First-principles data

[r2SCAN with HSE06 band edges] HfN/Si(111) (remark: this method failed its lab check): electron barrier = 0.86 eV, hole barrier = 0.26 eV
[r2SCAN with HSE06 band edges] Mo5Si3/InAs(001) (remark: this method failed its lab check): electron barrier = -0.30 eV, hole barrier = 0.55 eV